Computed values

N substituting for the Ge atom at a dangling-bond site (three Ge back bonds) near the GeO₂/Ge(001) interface, in the germanium, 1.5 Å away from interface 2 / HISS (remark: one site in one model; one charge is only metastable; the same calculation in HSE06 missed its lab check) / transition level above valence band of Ge (0/-1): 1.06 eV / transition level above valence band of Ge (-1/-2): 1.21 eV